1. Ga2CuAsSe2 [No. 119]: r²SCAN first-neighbor distance r(Cu–Se) 2.40 Å, first-neighbor distance r(Ga–As) 2.44 Å
2. V3Ga2MgO8 [No. 12]: r²SCAN first-neighbor distance r(Ga–O) 1.85 Å, first-neighbor distance r(Mg–O) 2.04 Å, first-neighbor distance r(V–O) 2.04 Å
3. FeCo6Al5 [Cmmm], (021) surface, ending in Al over Co, Al, Co, Al, Co and Fe and, on the other side, ending in Co over Al, Co, Al, Co and Fe: r²SCAN average surface energy 2.70 J/m^2, mean tensile surface stress averaged over in-plane directions 1.6 N/m
4. C2H5AgN2O5 [No. 14], (1 0 0)-oriented surface, top layer H (out of CH2), then H, H, C, N, O, CH (out of CH2) and H, from the bulk band edges: HSE E_vac − E_CBM 1.4 eV
5. monoclinic HfO2, Ba_Hf-Si_Hf pair: HSE Eb for Fermi energy at mid-gap (positive if bound) 1.39 eV
6. CdNi3N [No. 221], (1 1 1)-oriented surface, top layer a half layer of N, then Ni3Cd: r²SCAN azimuthally averaged tensile surface stress 2.0 N/m
7. cinnabar-type HgSe [P3221], Ag on Hg's site: HSE (remark: further charges may be stable) (+/-) level relative to the valence band maximum 0.39 eV, (+/-) level's depth below the conduction band minimum 1.03 eV
8. Ca2PdPtZn [Imm2], (110) surface, ending in Ca over PdPt: r²SCAN WF 2.4 eV